DFT results

Task: estimate the LAK ΔSCF on r2SCAN geometries result for an O atom (neighbours Ga at 1.83 Å (which has 4 O), Zn at 2.05 Å (5 O), Zn at 2.20 Å (5 O), In at 2.27 Å (6 O); 3.55 Å from the defect) at an O vacancy (charge +2; the missing O was bonded to 1 In, 2 Ga and 1 Zn; nearest metals In at 2.4 Å, Ga at 2.5 Å, Zn at 2.5 Å, Ga at 2.7 Å and Ga at 3.3 Å) in reduced-density amorphous InGaZnO4 (ρ = 5.53 g cm⁻³) (remark: not checked against measurements; a learned potential made the glass; without the cell's charged background, about 0.2 eV higher per unit of positive charge).
Answer: core-level O 1s binding-energy shift (relative to its element's mean in the defect-free film) 0.10 eV

Task: estimate the r2SCAN ΔSCF result for an O atom (of a hydroxyl; neighbours In at 2.10 Å (which has 5 O), In at 2.17 Å (5 O), In at 2.27 Å (6 O); H at 0.997 Å; 1.0 Å from the defect) at interstitial H (charge +1; as a hydroxyl; nearest metals In at 2.4 Å, In at 2.5 Å, Ga at 2.6 Å, In at 2.8 Å and In at 3.0 Å) in In-Ga-Zn oxide (amorphous, 2:1:1 metal atomic ratio) (remark: a learned potential made the glass; without the cell's charged background, about 0.2 eV higher per unit of positive charge).
Answer: core-level O 1s binding-energy shift (relative to its element's mean in the defect-free film) 1.80 eV

Task: estimate the r2SCAN ΔSCF on r2SCAN+rVV10 geometries result for an O atom (in CHCl2HfO2; bonded to C and Hf; one of 2 alike) of the adsorbed product of the step O-HfCl3* + HCOOH → O-HfCl2(O2CH)* + HCl (earlier: HfCl4 binds at O-H and loses Cl as HCl) on α-cristobalite SiO2(101) surface with 4.9 single silanol groups per nm² (θ = 0.61 nm⁻²) (remark: not checked against measurements; the product may have lower forms).
Answer: core-level O 1s binding-energy shift (relative to O bonded to C in gaseous HCOOH) -0.35 eV, initial-state part of the O 1s shift (relative to O bonded to C in gaseous HCOOH) 1.06 eV and final-state (screening) part of the O 1s shift (relative to O bonded to C in gaseous HCOOH) -1.41 eV

Q: What does r2SCAN ΔSCF on HSE06 geometries give for an O atom (bonded to 4 Al at 1.75 to 2.05 Å; 4.6 Å into the amorphous Al2O3 from the interface) in a stack of a-Al2O3/bixbyite In2O3(001) (remark: atoms' shifts narrowly missed their lab check; one small model of the interface; includes this model's interface dipole)?
A: The core-level O 1s binding-energy shift (relative to the mean line inside the bixbyite In2O3) is 1.39 eV.

Task: estimate the PBEsol ΔSCF on r2SCAN+rVV10 geometries result for an O atom (bonded to C, and to Hf of the surface; one of 2 alike) of intact adsorbed tricarbonyl(1,3-cyclohexadiene)ruthenium on hydroxylated monoclinic HfO2(-111), with 2.3 terminal OH and 2.3 bridging OH per nm² (coverage 0.76 per nm²) (remark: not checked against measurements).
Answer: core-level O 1s binding-energy shift (relative to O bonded to C in gaseous Ru(chd)(CO)3) -0.23 eV

Q: What does r2SCAN ΔSCF give for an O atom (neighbours Ga at 1.91 Å (which has 3 O), In at 2.20 Å (6 O), In at 2.22 Å (5 O), In at 2.31 Å (6 O); 2.61 Å from the defect) at an O vacancy holding one H (charge -1; as H on metal; the missing O was bonded to 2 In and 1 Ga; nearest metals In at 1.7 Å, In at 1.8 Å, In at 2.1 Å, In at 3.0 Å and In at 3.6 Å) in amorphous In-Ga-Zn oxide (In:Ga:Zn = 4:1:1) (remark: not checked against measurements; a learned potential made the glass; it may ionize in a larger cell; metals trap two of the electrons, and in HSE06 such forms are almost never as stable as charge +1; without the cell's charged background, about 0.2 eV higher per unit of positive charge)?
A: The core-level O 1s binding-energy shift (relative to its element's mean in the defect-free film) is 0.13 eV.

Q: What does r2SCAN ΔSCF give for an O atom (neighbours Zn at 1.94 Å (which has 4 O), Ga at 2.06 Å (5 O), Zn at 2.12 Å (5 O), In at 2.30 Å (5 O); 3.25 Å from the defect) at an O vacancy (charge 0; the missing O was bonded to 3 In and 1 Zn; nearest metals In at 1.8 Å, Zn at 1.8 Å, In at 2.5 Å, In at 3.1 Å and Zn at 3.6 Å) in In-Ga-Zn oxide (amorphous, 4:2:3 metal atomic ratio) (remark: not checked against measurements; a learned potential made the glass)?
A: The core-level O 1s binding-energy shift (relative to its element's mean in the defect-free film) is -0.29 eV.

Task: estimate the r2SCAN ΔSCF on HSE06 geometries result for an O atom (bonded to 2 Zr at 2.01 to 2.20 Å and 1 Hf at 2.11 Å; 3.0 Å from the defect's centre; 1.8 Å into the orthorhombic Hf0.5Zr0.5O2 from the interface) at an O vacancy (charge -1; spin moment 1 μB; 0.3 Å into the orthorhombic Hf0.5Zr0.5O2 from the interface) in a stack of layer of (100)-oriented o-Hf0.5Zr0.5O2 with an amorphous SiO2 underlayer (remark: atoms' shifts narrowly missed their lab check; one small model of the interface; the alloy is an ordered stand-in; the mean of any spin-split line).
Answer: core-level O 1s binding-energy shift (relative to the mean line inside the orthorhombic Hf0.5Zr0.5O2 without the defect) -0.30 eV

Task: estimate the LAK ΔSCF on r2SCAN geometries result for an O atom (neighbours Ga at 1.84 Å (which has 4 O), Zn at 1.88 Å (4 O), In at 2.13 Å (5 O); 3.94 Å from the defect) at interstitial H (charge -1; as H on metal; nearest metals Zn at 1.7 Å, Ga at 1.7 Å, Ga at 3.1 Å, Ga at 3.4 Å and Zn at 3.5 Å) in In-Ga-Zn oxide (amorphous, 2:2:1 metal atomic ratio) (remark: not checked against measurements; a learned potential made the glass; usually not the lowest form at this charge; without the cell's charged background, about 0.2 eV higher per unit of positive charge).
Answer: core-level O 1s binding-energy shift (relative to its element's mean in the defect-free film) -0.16 eV

Task: estimate the RPBE ΔSCF on r2SCAN+rVV10 geometries result for an O atom (in MoO2; bonded to Mo, and to Cu of the surface) of the adsorbed product of the step MoO2Cl* → MoO2* + Cl* (earlier: MoO2Cl2 dissociates at its bond to Cl) on uncovered (111) face of copper (θ = 1.14 nm⁻²) (remark: not checked against measurements; the product may have lower forms).
Answer: core-level O 1s binding-energy shift (relative to O bonded to Mo in gaseous MoO2Cl2, after adding the adsorbate-free surface's work function) -4.11 eV

Task: estimate the HSE06 ΔSCF on r2SCAN geometries result for an O atom (neighbours Ga at 1.84 Å (which has 4 O), Zn at 1.95 Å (4 O), Ga at 1.98 Å (5 O)) in amorphous In-Ga-Zn oxide (In:Ga:Zn = 1:2:1) (defect-free, quenched sample 4) (remark: not checked against measurements; a learned potential made the glass).
Answer: core-level O 1s binding-energy shift (relative to its element's mean in the defect-free film) -0.07 eV

Task: estimate the HSE06 ΔSCF on r2SCAN geometries result for an O atom (neighbours Zn at 1.96 Å (which has 4 O), In at 2.17 Å (4 O), In at 2.18 Å (6 O), In at 2.22 Å (5 O); 2.86 Å from the defect) at an O vacancy holding one H (charge +1; as H on metal; the missing O was bonded to 2 In and 2 Zn; nearest metals Zn at 1.9 Å, In at 2.1 Å, In at 2.5 Å, Zn at 3.0 Å and Ga at 3.4 Å) in In-Ga-Zn oxide (amorphous, 1:1:2 metal atomic ratio) (remark: not checked against measurements; a learned potential made the glass; without the cell's charged background, about 0.2 eV higher per unit of positive charge).
Answer: core-level O 1s binding-energy shift (relative to its element's mean in the defect-free film) 0.44 eV

Task: estimate the r2SCAN ΔSCF result for an O atom (neighbours Zn at 1.89 Å (which has 4 O), Zn at 1.91 Å (5 O), In at 2.10 Å (6 O); 3.59 Å from the defect) at an O vacancy holding one H (charge -1; as H on metal; the missing O was bonded to 3 In and 1 Zn; nearest metals In at 1.7 Å, In at 2.1 Å, In at 2.5 Å, In at 2.7 Å and Zn at 3.7 Å) in In-Ga-Zn oxide (amorphous, 3:1:2 metal atomic ratio) (remark: not checked against measurements; a learned potential made the glass; it may ionize in a larger cell; metals trap two of the electrons, and in HSE06 such forms are almost never as stable as charge +1; without the cell's charged background, about 0.2 eV higher per unit of positive charge).
Answer: core-level O 1s binding-energy shift (relative to its element's mean in the defect-free film) -0.81 eV

Q: What does r2SCAN ΔSCF give for an O atom (neighbours In at 2.07 Å (which has 5 O), In at 2.18 Å (6 O), In at 2.25 Å (6 O)) in amorphous In-Ga-Zn oxide (In:Ga:Zn = 3:1:1) (defect-free, quenched sample 4) (remark: not checked against measurements; a learned potential made the glass)?
A: The core-level O 1s binding-energy shift (relative to its element's mean in the defect-free film) is -0.74 eV.

Task: estimate the PBEsol ΔSCF on HSE06 geometries result for an O atom (bonded to 2 Si at 1.57 to 1.74 Å with an angle of 154°; 3.5 Å from the defect's centre; 4.7 Å into the amorphous SiO2 from the interface) at an O dangling bond (backed by one Si) (charge -1; 3.1 Å into the amorphous SiO2 from the interface) in a stack of model structure 4 for the SiO2-on-Si(001) system (remark: atoms' shifts narrowly missed their lab check; one small model of the interface).
Answer: core-level O 1s binding-energy shift (relative to the same atom without the defect) -2.14 eV, initial-state part of the O 1s shift (relative to the same atom without the defect) -1.99 eV and final-state (screening) part of the O 1s shift (relative to the same atom without the defect) -0.15 eV

Task: estimate the PBEsol ΔSCF on r2SCAN geometries result for an O atom (bonded to 2 W at 2.03 to 2.17 Å and 2 Zr at 2.13 to 2.20 Å; 2.4 Å from the defect's centre; 1.5 Å outside the electrode's outer plane that the polarization points towards) at interstitial H (0.4 Å outside the electrode's outer plane that the polarization points towards) in a stack of orthorhombic Hf0.5Zr0.5O2 between W(001) electrodes with 6.0 more O per nm² (remark: atoms' shifts narrowly missed their lab check; one small model of the interface; the stack has a lower, rebuilt form).
Answer: core-level O 1s binding-energy shift (relative to the same atom without the defect) -0.15 eV, initial-state part of the O 1s shift (relative to the same atom without the defect) -0.15 eV and final-state (screening) part of the O 1s shift (relative to the same atom without the defect) 0.00 eV

Q: What does RPBE ΔSCF on r2SCAN+rVV10 geometries give for an O atom (in CHO; bonded to C, and to Ir of the surface) of reacted HCHO (split into CHO (on Ir and O) and H (on Ir)) on Ir(111) surface with a 1/4 ML (2×2) oxygen overlayer in fcc hollow sites (θ = 0.98 nm⁻²) (remark: not checked against measurements; other products may be lower)?
A: The core-level O 1s binding-energy shift (relative to O bonded to C in gaseous HCHO, after adding the adsorbate-free surface's work function) is -2.53 eV.

Q: What does PBEsol ΔSCF on HSE06 geometries give for an O atom (bonded to 1 Zn at 2.03 Å and 3 In at 2.06 to 2.25 Å; 4.9 Å into the amorphous In3GaZn2O8 from the interface) in a stack of amorphous HfO2/amorphous In3GaZn2O8 heterostructure (remark: atoms' shifts narrowly missed their lab check; one small model of the interface)?
A: The core-level O 1s binding-energy shift (relative to the mean line inside the amorphous In3GaZn2O8) is 0.22 eV, the initial-state part of the O 1s shift (relative to the mean line inside the amorphous In3GaZn2O8) is 0.43 eV and the final-state (screening) part of the O 1s shift (relative to the mean line inside the amorphous In3GaZn2O8) is -0.21 eV.

Task: estimate the r2SCAN ΔSCF on r2SCAN+rVV10 geometries result for an O atom (in C12H27HfO3; bonded to C and Hf; accepting an H bond from O; O-C 1.42 Å, O-Hf 2.00 Å; one of 2 alike) of the adsorbed product of the step O-H* + Hf(OtBu)4 → O-Hf(OtBu)3* + tBuOH on hydroxylated (0001) surface of α-Al2O3 with a bridging OH density of 15.3 nm⁻² (θ = 0.73 nm⁻²) (remark: not checked against measurements; the product may have lower forms).
Answer: core-level O 1s binding-energy shift (relative to O bonded to C and Hf in gaseous Hf(OtBu)4) -1.48 eV, initial-state part of the O 1s shift (relative to O bonded to C and Hf in gaseous Hf(OtBu)4) -0.76 eV and final-state (screening) part of the O 1s shift (relative to O bonded to C and Hf in gaseous Hf(OtBu)4) -0.72 eV

Task: estimate the PBEsol ΔSCF on HSE06 geometries result for an O atom (bonded to 3 Al at 1.76 to 1.88 Å; 3.8 Å into the amorphous Al2O3 from the SiO2/Al2O3 interface nearest the channel's lower face) in a stack of Si(001)/SiO2/Al2O3 stack (remark: atoms' shifts narrowly missed their lab check; one small model of the interface; includes this model's interface dipole).
Answer: core-level O 1s binding-energy shift (relative to the mean line inside the amorphous SiO2 on the channel's upper face) -0.95 eV, initial-state part of the O 1s shift (relative to the mean line inside the amorphous SiO2 on the channel's upper face) -0.61 eV and final-state (screening) part of the O 1s shift (relative to the mean line inside the amorphous SiO2 on the channel's upper face) -0.34 eV

Q: What does r2SCAN ΔSCF on HSE06 geometries give for an O atom (bonded to 2 Si at 1.61 to 1.71 Å with an angle of 130°; 2.7 Å from the defect's centre; 1.4 Å into the amorphous SiO2 from the interface) at interstitial H (charge -1; at the interface) in a stack of SiO2 on Si0.75Ge0.25(110) strained to Si (remark: atoms' shifts narrowly missed their lab check; one small model of the interface)?
A: The core-level O 1s binding-energy shift (relative to the mean line inside the amorphous SiO2 without the defect) is -1.79 eV.

Task: estimate the HSE06 ΔSCF result for an O atom (bonded to 2 Si at 1.63 to 1.64 Å with an angle of 133°; 5.0 Å into the amorphous SiO2 from the interface at the Si face (0001) of 4H-SiC) in a stack of SiO2/4H-SiC (polar faces, model 4) (remark: atoms' shifts narrowly missed their lab check; one small model of the interface).
Answer: core-level O 1s binding-energy shift (relative to the mean line inside the amorphous SiO2) -0.10 eV

Task: estimate the r2SCAN ΔSCF result for an O atom (neighbours Ga at 1.87 Å (which has 4 O), Zn at 2.04 Å (4 O), In at 2.18 Å (5 O), Zn at 2.23 Å (5 O)) in In-Ga-Zn oxide (amorphous, 1:1:4 metal atomic ratio) (sample 3, generated by quenching, no defect introduced) (remark: not checked against measurements; a learned potential made the glass).
Answer: core-level O 1s binding-energy shift (relative to its element's mean in the defect-free film) 0.09 eV

Q: What does r2SCAN ΔSCF on r2SCAN+rVV10 geometries give for an O atom (bonded to C and Si, and to Al of the surface; O-C 1.44 Å, O-Si 1.95 Å, O-surface Al 1.85 Å; one of 2 alike) of intact adsorbed Si(OEt)4 on bare NiAl(110) surface (θ = 1.08 nm⁻²) (remark: not checked against measurements; partly dissociated, with a bond stretched by over 18%)?
A: The core-level O 1s binding-energy shift (relative to O bonded to C and Si in gaseous Si(OEt)4, after adding the adsorbate-free surface's work function) is -1.03 eV, the initial-state part of the O 1s shift (relative to O bonded to C and Si in gaseous Si(OEt)4, after adding the adsorbate-free surface's work function) is 1.61 eV and the final-state (screening) part of the O 1s shift (relative to O bonded to C and Si in gaseous Si(OEt)4, after adding the adsorbate-free surface's work function) is -2.64 eV.

Task: estimate the LAK ΔSCF on r2SCAN geometries result for an O atom (neighbours Ga at 1.81 Å (which has 4 O), In at 2.11 Å (5 O), In at 2.34 Å (5 O); 2.06 Å from the defect) at an O vacancy (charge +2; the missing O was bonded to 1 In, 1 Ga and 1 Zn; nearest metals Zn at 1.7 Å, Ga at 2.0 Å, In at 2.3 Å, Ga at 2.6 Å and Ga at 2.8 Å) in In-Ga-Zn oxide (amorphous, 1:3:2 metal atomic ratio) (remark: not checked against measurements; a learned potential made the glass; without the cell's charged background, about 0.2 eV higher per unit of positive charge).
Answer: core-level O 1s binding-energy shift (relative to its element's mean in the defect-free film) 0.44 eV

Task: estimate the HSE06 ΔSCF result for an O atom (bonded to 1 Si at 1.65 Å and 2 Al at 1.89 to 1.93 Å; 0.8 Å into the amorphous SiO2 from the interface) in a stack of amorphous Al2O3/amorphous SiO2 heterostructure (remark: atoms' shifts narrowly missed their lab check; one small model of the interface; includes this model's interface dipole).
Answer: core-level O 1s binding-energy shift (relative to the mean line inside the amorphous Al2O3) 0.40 eV

Task: estimate the HSE06 ΔSCF on r2SCAN geometries result for an O atom (neighbours Zn at 1.90 Å (which has 4 O), In at 2.10 Å (5 O), In at 2.12 Å (6 O); 2.37 Å from the defect) at interstitial H (charge -1; as H on metal; nearest metals In at 1.8 Å, In at 2.0 Å, In at 2.9 Å, In at 2.9 Å and In at 3.0 Å) in indium zinc oxide (amorphous, 1 In per 1 Zn) (remark: not checked against measurements; a learned potential made the glass; usually not the lowest form at this charge; without the cell's charged background, about 0.2 eV higher per unit of positive charge).
Answer: core-level O 1s binding-energy shift (relative to its element's mean in the defect-free film) -0.64 eV

Q: What does PBEsol ΔSCF on r2SCAN+rVV10 geometries give for an O atom (in ClMoO2; bonded to Mo, and to Si of the surface) of reacted MoO2Cl2 (split into ClMoO2 (on Ge and Si) and Cl (on Si)) on bare Si0.5Ge0.5(100), with buckled dimers (p(2×2)) (coverage 0.82 per nm²) (remark: not checked against measurements; one random arrangement of the alloy; other products may be lower; less sure, as electrons probably drifted into a level that the hole pulls down)?
A: The core-level O 1s binding-energy shift (relative to O bonded to Mo in gaseous MoO2Cl2) is -2.48 eV.

Q: What does r2SCAN ΔSCF on r2SCAN+rVV10 geometries give for an O atom (bonded to H and C; donating an H bond to N) of intact adsorbed EtCOOH on bare TiN(100) surface (θ = 0.86 nm⁻²) (remark: not checked against measurements; at best metastable, as a reacted form is lower; the hole is probably overscreened in this small cell)?
A: The core-level O 1s binding-energy shift (relative to O bonded to H and C in gaseous EtCOOH, after adding the adsorbate-free surface's work function) is -3.49 eV and the final-state (screening) part of the O 1s shift (relative to O bonded to H and C in gaseous EtCOOH, after adding the adsorbate-free surface's work function) is -3.24 eV.

Task: estimate the r2SCAN ΔSCF result for a vacancy–hydrogen defect pair (v(Be)–H(i)) in wurtzite beryllia (P63mc) (charge -1, atom: O with 1 H at 1.00 Å and 3 Be at 1.68 Å, 1.0 Å from the defect) (remark: such values missed their lab check).
Answer: core-level O 1s binding-energy shift (relative to the perfect crystal) 0.89 eV, initial-state part of the O 1s shift (relative to the perfect crystal) 0.66 eV and final-state (screening) part of the O 1s shift (relative to the perfect crystal) 0.23 eV

Q: What does PBEsol ΔSCF on r2SCAN geometries give for a silicon–fluorine defect pair (Si(Zr)–F(i)) in monoclinic zirconium dioxide (charge -1, atom: O with 1 Si at 1.60 Å and 2 Zr at 2.14 to 2.23 Å, 1.6 Å from the defect) (remark: such values missed their lab check)?
A: The core-level O 1s binding-energy shift (relative to the same site in the perfect crystal) is 1.25 eV and the core-level O 1s binding-energy shift (relative to the mean over O's sites in the perfect crystal) is 1.02 eV.

Q: What does PBEsol ΔSCF on HSE06 geometries give for an O atom (bonded to 2 Si at 1.65 to 1.66 Å with an angle of 139°; 2.6 Å from the defect's centre; 2.9 Å into the amorphous SiO2 from the Si0.75Ge0.25/SiO2 interface at the channel's upper face) at an O vacancy (charge 0; 2.2 Å into the amorphous SiO2 from the Si0.75Ge0.25/SiO2 interface at the channel's upper face) in a stack of HfO2/SiO2 on strained Si0.75Ge0.25(001) with the in-plane lattice constant of Si (remark: atoms' shifts narrowly missed their lab check; one small model of the interface; the alloy is an ordered stand-in)?
A: The core-level O 1s binding-energy shift (relative to the same atom without the defect) is -0.39 eV, the initial-state part of the O 1s shift (relative to the same atom without the defect) is -0.09 eV and the final-state (screening) part of the O 1s shift (relative to the same atom without the defect) is -0.30 eV.